According to r²SCAN on HSE06 geometries, Agᵢ in m-HfO₂ (charge 0, spin 1/2, about C1 symmetry, nucleus: Hf with 7 O at 2.03 to 2.30 Å, 4.36 Å from the atom with the most spin) (remark: hardly checked against measurements for such a metal; this charge is never the stable one; the orbital term is left out, and may be large; the isotropic part lacks core polarization) has an isotropic ¹⁷⁷Hf hyperfine coupling a of 35.9 MHz and an axial ¹⁷⁷Hf hyperfine coupling b (A∥ = a + 2b) of 0.89 MHz. According to DFT (PBEsol), the band of the bend of OH bonded to Si (mixed with the Si-O stretch of OH bonded to Si; motion of the slab's own bonds; the 3rd highest in wavenumber of 3 such; 2 modes per cell) at the reacting site before the step O-H* + SiMe3(NC4H8) → O-SiMe2(NC4H8)* + CH4 on SiO₂ (amorphous, surface OH: 4.1 nm⁻²) (lateral cell size 1.5 nm²) (remark: not checked against measurements; one small patch, and a learned potential made the glass; rough, from few k-points) has an infrared intensity (per cell, summed over both in-plane directions) of 960 km/mol.